Simulation summary

added fluorine atom in amorphous TaN, in one cell, at the most stable site, with nearby atoms Ta 2.16, Ta 2.25, Ta 2.39, N 2.44, N 2.47 Å away, without zero-point energy; PBEsol on rescaled r²SCAN geometries (remark: not checked against measurements; a learned potential made the glass); dissolution energy per atom from gaseous F2 at the most stable site: -3.49 eV
added oxygen atom in amorphous Ta4N, in one cell, at the most stable site, with nearby atoms Ta 2.10, Ta 2.11, Ta 2.15, Ta 2.25, Ta 2.60 Å away, without zero-point energy; r²SCAN (remark: not checked against measurements; a learned potential made the glass); E_sol (most stable site, per atom, vs. triplet O2 gas): -4.34 eV